First-principles data

r2SCAN+rVV10+SOC run on Rh₂PtIn (space group I4/mmm, no. 139), Cd_In defect, sublattice concentration 1/8 finished: N(E) within ~0.4 eV of EF = 1.010 states/eV per atom
optB88-vdW run on Pt₂Ag (space group P3, no. 143), V_Ag (q = 0) defect (next to 5 Ag and 7 Pt), calculated in a cell of 36 atoms finished: N(E) within ~0.4 eV of EF = 0.879 states/eV per atom
vdW-DF run on Zr₄CuN₂ (space group P2₁/m, no. 11), Hf_Zr defect (16-fold site), sublattice concentration 1/16 finished: N(E) within ~0.4 eV of EF = 0.514 states/eV per atom
HSE06 run on Pd₉AuSn₂ (space group P4/mmm, no. 123), V_Sn (q = 0) defect, calculated in a cell of 24 atoms finished: N(E) within ~0.4 eV of EF = 0.624 states/eV per atom
PBEsol run on Cu₃AgHf₂P₄ (space group Cm, no. 8) finished: N(E) within ~0.4 eV of EF = 0.159 states/eV per atom, ΔE_mix vs. P3̄m1 Cu₂HfP₂ and P3̄m1 Ag₂HfP₂ = 31.26 meV atom⁻¹
rev-vdW-DF2 run on Ni₅SiSe₂ (space group I4/mmm, no. 139) finished: N(E) within ~0.4 eV of EF = 0.583 states/eV per atom
r²SCAN run on Hf₆NS (space group P3̄1c, no. 163) finished: N(E) within ~0.4 eV of EF = 0.469 states/eV per atom
PBEsol run on Pd₂NiTe₄ (space group C2/m, no. 12), In_Pd defect, sublattice concentration 1/8 finished: N(E) within ~0.4 eV of EF = 0.555 states/eV per atom
GFN1-xTB (tight binding) run on ordered Ge₀.₀₆₂₅Si₀.₉₃₇₅ (space group R3, no. 146), Sb_Si defect (site 5 of 7), sublattice concentration 1/30 finished: N(E) within ~0.4 eV of EF = 0.250 states/eV per atom
TASK run on LaB₂C (space group R3̄m, no. 166), Y_La defect (3-fold site), sublattice concentration 1/6 finished: N(E) within ~0.4 eV of EF = 0.231 states/eV per atom
PBEsol run on Ca2Zn4InGa3 (space group C222), Li substituting for Zn (site 1 of 3), 1 in 12 finished: N(E) within ~0.4 eV of EF = 0.355 states/eV per atom
HSE03 run on Ni₂Al₅ (space group C2/c, no. 15) finished: N(E) within ~0.4 eV of EF = 0.251 states/eV per atom